Calculations on Sc3SeS2 [P63/mmc] with r2SCAN yield a calculated density of 4.14 g/cc, an energy above the convex hull of competing phases of 28 meV/atom and a N(EF) of 0.63 per eV per atom.